Simulation summary

compound, space group, system, theory, remark, result
Al2AsInP2, Cm, "Se_P (site 3 of 4), doped with 12.5% selenium", LDA, -, computed maximum bandgap in the neighbourhood of the Fermi energy 0.921 eV; computed energy gap between occupied and unoccupied states 0.000 eV
HfN6Ti4Zr, C2/m, "neutral Hf_Ti (site 1 of 2), 24-atom supercell, elemental reference states", r2SCAN+SOC, doubtful: it includes the strain energy of another functional's geometry, formation energy E_f 0.2 eV